Simulation summary

formula	space group	system	functional	remark	result
amorphous In-Ga mixed oxide with a molar In-to-Ga ratio of 1:1	-	O atom (bonded to 1 In and 2 Ga; to 1 In and 3 Ga without the defect; 3.75 Å from the defect) at an O vacancy holding two H (charge +2; as one H on metal and a hydroxyl; the missing O was bonded to 3 In and 1 Ga; nearest metals In at 2.0 Å, In at 2.2 Å, Ga at 2.4 Å, In at 2.8 Å and In at 3.8 Å)	LAK on r2SCAN geometries	such values missed their lab check; a learned potential made the glass	¹⁷O quadrupolar coupling constant C_Q 4.26 MHz
Al<sub>2</sub>SbAs	P-4m2, No. 115	interstitial Si (Si<sub>i</sub>), alloy with an ordered atomic arrangement	DD-RSH-CAM	-	Si–Al nearest-neighbour bond length for charge 0 2.33 Å
P(CH<sub>3</sub>)<sub>3</sub>* → P(CH<sub>3</sub>)<sub>2</sub>* + CH<sub>3</sub>* on the Al/Cu-terminated η2-CuAl(001) surface, indexed with b < c < a	-	-	harmonic transition-state theory on r2SCAN+rVV10//rev-vdW-DF2	the same calculation in rev-vdW-DF2 missed its lab check on barriers	decadic logarithm of the forward rate coefficient in s⁻¹ at 200 °C -6.8; decadic logarithm of the forward rate coefficient in s⁻¹ at 300 °C -3.2; decadic logarithm of the forward rate coefficient in s⁻¹ at 400 °C -0.7; log₁₀(k_−1/s⁻¹), reverse step, per site with θ = 1 for each reacting adsorbate, T = 300 °C -8.3; reactive sticking coefficient at 300 °C (log10) -6.8
bare (0001)-oriented ruthenium surface	-	Ti atom (bonded to 4 O) of intact adsorbed Ti(OiPr)4, at a coverage of 0.63/nm²	RPBE ΔSCF on r2SCAN+rVV10 geometries	not checked against measurements; less sure for a transition metal in a compound	core-level Ti 2p3/2 binding-energy shift (relative to Ti bonded to 4 O in gaseous Ti(OiPr)4, after adding the adsorbate-free surface's work function) -1.31 eV
amorphous In-Ga-Zn oxide (In:Ga:Zn = 5:1:6)	-	O atom (neighbours Ga at 1.94 Å (which has 5 O), In at 2.04 Å (6 O), In at 2.09 Å (5 O); 2.55 Å from the defect) at interstitial H (charge -1; as H on metal; nearest metals In at 1.8 Å, In at 1.9 Å, In at 2.8 Å, Ga at 3.1 Å and In at 3.5 Å)	LAK on r2SCAN geometries	such values missed their lab check; a learned potential made the glass; usually not the lowest form at this charge; includes a lasting rearrangement of the glass	¹⁷O quadrupolar coupling constant C_Q 4.74 MHz; EFG tensor asymmetry 0.57
amorphous Ga-Zn oxide (Ga:Zn = 1:5)	-	O atom (neighbours Zn at 1.92 Å (which has 4 O), Zn at 1.94 Å (4 O), Zn at 1.99 Å (4 O), Zn at 2.03 Å (4 O)), defect-free, quenched sample 6, 1 eV broadening, energy scale calibrated to ZnO's measured peak	r2SCAN with half a core hole	such values missed their lab check; a learned potential made the glass	oxygen K-edge photoabsorption onset (defined by σ reaching 0.25 Mb) 532.26 eV; centroid energy of the O K-edge absorption spectrum between 528 and 548 eV 538.73 eV; O K-edge XAS peak position (1st of 3 peaks) 535.1 eV; absorption peak position E<sub>peak</sub> at the O K edge (peak 2 of 3) 538.1 eV; oxygen K-edge NEXAFS peak position (3rd peak out of 3) 542.1 eV
α-cristobalite SiO<sub>2</sub>(101) with 4.9 Q3 silanols (single Si-OH) per nm²	-	reaction O-V(NMe2)3* → O-VH(NMe2)2* + MeN=CH2 (β-hydride elimination; following O-H* + V(NMe2)4 → O-V(NMe2)3* + HNMe2; the grafted V is bonded to one O of the surface), surface cell area 1.63 nm²	ωB97M-V//r2SCAN+rVV10 with a CCSD(T) cluster correction	not checked against measurements; the initial surface has a lower form; the reference surface isn't in its lowest form	ΔE<sub>rxn</sub> (separated products) 2.16 eV; reaction energy to the adsorbed products, before desorption 1.16 eV
bare (0001)-oriented cobalt surface	-	surface Co atom (bonded to 9 Co, and to 2 C of the adsorbate; 0.2 Å above the adsorbate-free surface's top heavy atom; one of 2 alike) beside intact adsorbed RuCp2, at a coverage of 1.19/nm²	r2SCAN ΔSCF on r2SCAN+rVV10 geometries	its lab check passed, but had no case like this; partly dissociated, with a bond stretched by over 18%; its calibration, in a metal, may not carry over; at best metastable, as a reacted form is lower; about the mean of a spin-split line	Co 2p3/2 core-level binding energy (CLBE, Fermi-level reference, aligned to one measured peak) 778.28 eV
the reaction Cu(Me-amd)* → Cu(CH3NC(CH3)NCH2)* + H* on Al-terminated θ-CuAl2(001) precovered with 15.7 Al per nm²	-	1.46 nm² cell, Me-amd: N,N'-dimethylacetamidinate	optB88-vdW//rev-vdW-DF2	the same calculation in rev-vdW-DF2 missed its lab check on clean surfaces' barriers; the surface itself rearranges; an adsorbed state may be short-lived; no saddle was found on the path	proposed-path barrier height above the adsorbed initial state 1.47 eV
β-Si3N4	P63/m	Pd on Si's site, charge -3, spin 1/2, about C1 symmetry, nucleus: Si with 4 N at 1.65 to 1.77 Å, 3.22 Å from the atom with the most spin	HSE06	-	site spin magnetisation (Voronoi-cell integration) 0.006 electrons; s-projected spin magnetization within the atom's PAW sphere -0.001 electrons; p-orbital spin population in the atom's PAW sphere 0.001 electrons; d-projected spin magnetization within the atom's PAW sphere 0.003 electrons
4H-SiC	P63mc	Sc on Si's site next to vanadium (V, which isn't a vacancy) on Si's site, 4H polytype, charge -1, spin 1/2, on the quasi-cubic site of Si and the quasi-cubic site of Si, about C1 symmetry, nucleus: Si with 4 C at 1.87 to 1.90 Å, 3.05 Å from the atom with the most spin, mean of 2 alike	HSE06	-	site spin magnetisation (Voronoi-cell integration) 0.008 electrons; s-projected spin magnetization within the atom's PAW sphere 0.003 electrons; p-orbital spin population in the atom's PAW sphere 0.004 electrons
bilayer of GaSe-type Ga2SSe (S-Ga-Ga-Se from the bottom) on SnS2 in AbC BccB stacking	-	sites labeled bottom to top, uppercase for anions and lowercase for cations, strained to the same lattice parameter	optB86b-vdW	not checked against measurements; sensitive to the choice of valence shells	energy relative to AbC AbbA stacking 3.93 meV per unit cell; vertical distance between the nearest atomic planes of adjacent layers 3.058 Å